Calculated properties

formula  symmetry  theory  result
InLiSe2  P-3m1, No. 164  DFT (r2SCAN)  net spin moment 0.0 μB per atom
CsWCl6  C2/c  DFT-PBE  maximum local magnetic moment 0.58 Bohr magnetons; saturation magnetic polarisation J_s 0.04 T; magnitude of the spin polarization at the Fermi level 100 %; energy change from FM to the most stable non-FM ordering 5 meV per magnetic atom